Calculated properties

DFT-HSE06 predicts that interstitial Al in BN [F-43m] (with the pure elements as reservoirs) (remark: a lower state may be missing; the guest may have taken a host atom's site; not converged with the cell's size; not checked against measurements) has a formation energy with Fermi level at valence band top (charge -1) of 17.21 eV. DFT-PBEsol gives a single titanium atom on the (111) face of iridium (remark: the same calculation in r2SCAN+rVV10 missed its lab check on metal adatoms) an adsorption energy from the free atom (negative if bound) of -7.184 eV. r2SCAN+rVV10 gives HfO2 (polar orthorhombic Pca2₁) doped with Al on 6.25% of the cation sublattice and charge-balanced by vacancies on 1.56% of O sites ((001) film at +2% biaxial strain, one quasi-random Hf30Al2O63 cell) (remark: not checked against measurements) a lattice constant a of 5.327 Å, a lattice constant b of 5.098 Å and a lattice constant c of 4.979 Å. transition-state theory on rev-vdW-DF2//r2SCAN+rVV10 gives the reaction [C6H5S]* + MoCl5 → Cl* + [C6H5S]MoCl4 at a full inhibitor layer of benzenethiol (bound by PhSH + OH* → C6H5S* + H2O; 2.7 per nm²) on a-Al2O3 slab with 7.2 surface OH per nm² (1.11 nm² cell, gas at 10 Pa) (remark: not checked against measurements; a higher saddle may lie on the way; a lower path may exist; from a constrained structure, not a true saddle; one patch of a glass that a learned potential made; the slab has a lower form; the top may be a constrained point on the way into the layer; with estimated vibrations) a Arrhenius activation energy of the reaction from the adsorbed state (400 °C) of 1.08 eV, a log10 of the rate constant of the reaction from the adsorbed state in s⁻¹ (400 °C) of 7.0 and a log10 of the reaction probability per collision (400 °C) of -2.0. optB88-vdW//rev-vdW-DF2 gives an adlayer of BH on Ru(10-15) (1.35 nm² cell) (remark: the surface itself rearranges) a mean formation energy per adsorbate (20.7 per nm², against BH3(g) and H2(g)) of -1.55 eV, a mean formation energy per adsorbate (21.4 per nm², against BH3(g) and H2(g)) of -1.51 eV and a mean formation energy per adsorbate (23.6 per nm², against BH3(g) and H2(g)) of -1.35 eV. ωB97M-V//ωB97X-D3(BJ) gives the gas-phase dissociation HfF3(NH3)⁺ → HfF3 + NH3⁺ (remark: not checked against measurements) a dissociation energy at 0 K of 5.22 eV. ωB97M-V//r2SCAN+rVV10 predicts that gaseous AlH2F (remark: only r2SCAN+rVV10 has a lab check's verdict) has a dimerisation energy (per dimer, negative if bound) of -1.95 eV. rev-vdW-DF2//r2SCAN+rVV10 gives a neutral Zn atom on Al's site in clean AlAs (110) (1.36 nm² cell) (remark: r2SCAN+rVV10 missed its lab check; may include the trapping of the dopant's carrier) a segregation energy from the sixth atomic layer to the top atomic layer (negative if favourable) of -0.42 eV, a segregation energy from the sixth atomic layer to the second atomic layer (negative if favourable) of 0.06 eV, a segregation energy from the sixth atomic layer to the third atomic layer (negative if favourable) of -0.02 eV and a segregation energy from the sixth atomic layer to the fourth atomic layer (negative if favourable) of 0.00 eV. DFT-r2SCAN predicts that a nearest-neighbor N_i–O_i pair in silicon (Si) (charge -1, Cs symmetry, local vibrational mode: the 2nd highest of 5) has an isotope shift of the harmonic wavenumber (¹⁸O in place of ¹⁶O at the defect's O) of -5.1 cm-1 and an isotope shift of the harmonic wavenumber (¹⁵N in place of ¹⁴N at the defect's N) of -25.3 cm-1. DFT-r2SCAN gives wurtzite-structure GaN containing 12.5 at.% magnesium and 12.5 at.% titanium relative to total cations (stress-free, one quasi-random Ga36Mg6Ti6N48 cell, lowest unconstrained path found for polarization reversal in 48 formula units) (remark: not checked against measurements) a switching barrier of 81.7 meV per formula unit. r2SCAN+rVV10//rev-vdW-DF2 gives *CH3N(CH3)CHO → *CH3N(CH3)CO + *H over Cu(111) (remark: the same calculation in rev-vdW-DF2 missed its lab check) an activation barrier from the adsorbed reactant of 0.99 eV and an energy of the transition state relative to the gas-phase reactant of 0.11 eV. HSE06 on r2SCAN geometries predicts that Mo-doped SnO2 (P42/mnm, 6.25% of Sn sites substituted, 1.7×10²¹ cm⁻³) (periodic array of neutral dopants, at the undoped r2SCAN lattice, no spin-orbit coupling) (remark: not checked against measurements) has a theoretical band gap of the undoped host of 2.827 eV. DFT-HSE06 gives a nearest-neighbor O_Se–V_W pair in 2H-tungsten diselenide [P6_3/mmc] (2H polytype, at the measured lattice, charge 0, Cs symmetry, local vibrational mode: the 3rd highest of 4) (remark: the ground state's spin is unsure; may lie within the host's longitudinal optical band) a harmonic wavenumber of 330 cm-1. ωB97M-V/C-PCM//B3LYP-D4 predicts that the aqueous oxidation of the Si-H bond of Si-H on the dimer of a nine-atom cage cut from Si(100) and capped with H (a cluster model of silicon) by HO2⁻ (3 further explicit waters, etchant at 1 mol/L, multistep oxidation) (remark: this method missed its lab check; probably too high, as this functional overestimates saddles with a long O-O bond) has a Gibbs energy barrier at 25 °C (largest rise from the reactants or any minimum reached first) of 85.4 kJ/mol and a log10 of the Eyring rate per bond in s⁻¹ (25 °C, 1 mol/L of etchant) of -2.2. a mean-field microkinetic model on r2SCAN+rVV10//rev-vdW-DF2 (worse than guessing on published processes) predicts that ABC-type thermal ALD of Co on Co(0001) (A = CoCl2, B = O2, C = H2) (doses: 10 Pa for 2 s then 100 Pa for 10 s then 100 Pa for 10 s, with 5 s purges) (remark: this model missed its lab check; growth may be false or begin too cold, as the functionals may put it too far downhill) has a lowest temperature of the ALD window (scanned from 50 to 400 °C) of 100 °C and a highest temperature of the ALD window (scanned from 50 to 400 °C) of 400 °C. ωB97M-V/SMD//B3LYP-D4 predicts that the aqueous cleavage of the Si-O bond of Si(CH2NH2)(OH)2-OSiH3 (a cluster model of a low-k film or a silane's monolayer) by HF with H3O⁺ (3 further explicit waters, etchant at 1 mol/L, its parts already together, associative path) (remark: this method missed its lab check) has a Gibbs energy barrier at 25 °C (largest rise from the reactants or any minimum reached first) of 22.3 kJ/mol and a log10 of the Eyring rate per bond in s⁻¹ (25 °C, 1 mol/L of preassociated etchant) of 8.9. r2SCAN+rVV10 gives one NO molecule in amorphous phase of Si4O5N2 (at one cell's bottleneck, in a ring of 7 Si, 3 N and 4 O atoms, centred 2.13 Å from the nearest atom of the undisturbed glass, closest contact N to O 2.39 Å) (remark: not checked against measurements; a learned potential made the glass; the search can miss sites where the gas takes an electron or reacts) a barrier to permeation (highest point of the easiest path through the glass, relative to the free gas) of 1.64 eV, a barrier to diffusion (highest point of the easiest path through the glass, relative to the lowest site) of 1.92 eV and a zero-point correction to the barrier to permeation of 0.06 eV. HSE06 (partly with r2SCAN force constants) + T-matrix and Boltzmann transport predicts that Mg on Be's site in wurtzite BeO [P63mc] (neutral, 1e20 defects/cm³) (remark: the same calculation in r2SCAN missed its lab check) has a lattice thermal conductivity at 300 K (perpendicular to c) of 209 W/(m K) and a lattice thermal conductivity at 300 K (along c) of 215 W/(m K). DFT-HSE06 predicts that N-substituted m-phase Hf0.5Zr0.5O2 (P21/c) with an anion-site N fraction of 3.12% and a compensating O-vacancy fraction of 1.56% (stress-free, one quasi-random Hf16Zr16O61N2 cell) (remark: not checked against measurements) has a theoretical band gap (counting any defect levels) of 5.00 eV. LAK on r2SCAN geometries predicts that a Ga atom (bonded to 4 O; 3.58 Å from the defect) at an O vacancy (charge +2; the missing O was bonded to 2 In and 2 Ga; nearest metals In at 2.1 Å, Ga at 2.4 Å, Ga at 2.5 Å, In at 2.5 Å and Ga at 3.6 Å) in amorphous In-Ga-O with In:Ga = 1:2 (remark: such values missed their lab check; a learned potential made the glass) has a quadrupole coupling C_Q of ⁷¹Ga of 15.5 MHz. r2SCAN+rVV10 gives the band of the O-H stretch of hydrogen-bonded OH bonded to two Hf (3 modes per cell) at the reacting site before the step O-H* + HfCl4 → O-HfCl3* + HCl on hydroxylated m-HfO2(001) with 7.6 bridging OH/nm² (1.1 nm² cell) (remark: such values missed their lab check in r2SCAN+rVV10) a harmonic wavenumber (intensity-weighted mean) of 3441 cm-1 and a harmonic wavenumber with D in place of H of 2505 cm-1. rev-vdW-DF2 predicts that an ordered monolayer of the amine C12H27N (R-NH2 → RNH2*, R = dodecyl) on pristine (110) facet of W (4.72 molecules per nm², 1 per cell) (remark: this kind of calculation missed its lab check; such tilts were far too large) has a tilt of the tails from the surface normal of 31 degrees. transition-state theory on r2SCAN+rVV10 gives the reaction SiH2Cl2(g) → SiH2Cl* + Cl* (dissociative adsorption; SiH2Cl goes to the Ge atom and Cl to the Sn atom) at the two atoms of one dimer (bare Ge and bare Sn) on Ge(001)-(2×1) with all other surface sites capped by H (2.56 nm² cell) (remark: this method missed its lab check on barriers; a barrierless path may exist) a log10 of the rate of crossing the barrier in s⁻¹ (from the gas at 1 Torr, per free site, 300 °C) of -0.2, a log10 of the rate of crossing the barrier in s⁻¹ (from the gas at 1 Torr, per free site, 400 °C) of 0.0, a log10 of the rate of crossing the barrier in s⁻¹ (from the gas at 1 Torr, per free site, 500 °C) of 0.2, a log10 of the rate constant of crossing the barrier in s⁻¹ (from the adsorbed state, 300 °C) of 7.4, a log10 of the rate constant of crossing the barrier in s⁻¹ (from the adsorbed state, 400 °C) of 8.1 and a log10 of the rate constant of crossing the barrier in s⁻¹ (from the adsorbed state, 500 °C) of 8.6. HSE06-D3(BJ)//r2SCAN+rVV10 gives the etch step (*Si)SiH3 + *Ge-H → *Si + *Ge + SiH4(g) (SiH4 leaving, with a neighbour's H; once the site has reacted with 2 H2) on H-terminated Si0.5Ge0.5(100)-(2×1) with one H per dimer atom (at the Si that starts bonded to H at 1.48, H at 1.48, H at 1.49 and Si at 2.35 Å, whose 2.35 Å bond breaks, 1.22 nm² cell) (remark: its k-points omit Γ, so the gap may be too wide; may include the relief of strain in an etched pit; one random arrangement of the alloy) a theoretical gap of the thin slab with its surface states (after the step, with any gaseous product gone) of 1.00 eV, a highest occupied level of the slab (after the step, with any gaseous product gone, relative to vacuum) of -5.34 eV and a lowest unoccupied level of the slab (after the step, with any gaseous product gone, relative to vacuum) of -4.34 eV. DFT-PBEsol gives polar orthorhombic (Pca2_1) ZrO2, Ge on 6.25% of cation sites, uncompensated O vacancies on 3.12% of O sites (stress-free, one quasi-random Zr30Ge2O62 cell, single domain, axis 1 the long one and 3 along the polarization as counted from fluorite) (remark: not checked against measurements) an elastic constant C11 of 304 GPa, an elastic constant C22 of 314 GPa, an elastic constant C33 of 297 GPa, an elastic constant C23 of 96 GPa, an elastic constant C13 of 79 GPa and an elastic constant C12 of 106 GPa. LAK on r2SCAN geometries predicts that an O atom (bonded to 2 In and 1 Ga; 3.82 Å from the defect) at interstitial H (charge -1; as a hydroxyl; nearest metals Ga at 2.7 Å, In at 2.7 Å, In at 2.8 Å, In at 2.9 Å and In at 3.1 Å) in amorphous In-Ga-Zn oxide (In:Ga:Zn = 2:2:1) (remark: such values missed their lab check; a learned potential made the glass; metals trap two of the electrons, and in HSE06 such forms are almost never as stable as charge +1) has a quadrupole coupling C_Q of ¹⁷O of 3.28 MHz. scalar-relativistic r2SCAN predicts that an isolated neutral N–Y atom pair (lowest electronic state found, classical scattering by the repulsive part of the potential, Y striking N at rest, by laboratory energy) (remark: not checked against measurements) has a nuclear stopping cross section (at 735 eV) of 438 eV Å², a nuclear stopping cross section (at 2204 eV) of 794 eV Å², a nuclear stopping cross section (at 7347 eV) of 1250 eV Å² and a nuclear stopping cross section (at 22042 eV) of 1650 eV Å². ωB97M-V//ωB97X-D3(BJ) gives gaseous Se(SiMe3)2 (name: bis(trimethylsilyl)selenium) a change in the cation's energy on relaxing from the neutral's geometry of -0.39 eV. ωB97M-V/SMD//B3LYP-D4 gives the aqueous cleavage of the Si-O bond of Si(OH)3-OTi(OH)3 (a cluster model of a silicate of Ti) by water (helped by H3PO4) (3 further explicit waters, etchant at 1 mol/L, associative path) (remark: this method missed its lab check; includes the metal's uptake of water; the metal may hold too few waters; forms with a further bridge, which can be much lower, were left out) a Gibbs energy of the reactant complex relative to the separated reactants (25 °C) of 10.6 kJ/mol, a Gibbs energy of the first intermediate relative to the separated reactants (adduct, 25 °C) of 56.1 kJ/mol, a Gibbs energy of the second transition state relative to the separated reactants (H transfer, 25 °C) of 86.5 kJ/mol, a Gibbs energy of the second intermediate relative to the separated reactants (adduct, 25 °C) of 81.0 kJ/mol, a Gibbs energy of the third transition state relative to the separated reactants (Si-O breaks and H transfer, 25 °C) of 84.5 kJ/mol and a Gibbs energy of the product complex relative to the separated reactants (25 °C) of 34.2 kJ/mol. DFT-HSE06 gives Mg_Ge in rhombohedral germanium telluride a distance from the Mg atom to its nearest neighbour, Te (charge 0) of 2.87 Å and a displacement of the Mg atom from the lattice site (charge 0) of 0.10 Å. rev-vdW-DF2 gives CH2CHNH2* on NiSi(010) (Ni/Si termination, cell with b < a < c) (remark: this method missed its lab check on binding energies) a harmonic free energy of adsorption at 10 Pa (200 °C) of -0.91 eV, a harmonic free energy of adsorption at 10 Pa (300 °C) of -0.61 eV and a harmonic free energy of adsorption at 10 Pa (400 °C) of -0.31 eV. B2GP-PLYP-D3(BJ)//ωB97X-D3(BJ) predicts that the dipolar dissociation (DD) channel e⁻ + CH2SH → H⁻ + [H2CS]⁺ + e⁻ (gas phase) (parent molecule: sulfanylmethyl radical) (remark: not checked against measurements) has a thermochemical threshold energy at 0 K of 10.55 eV.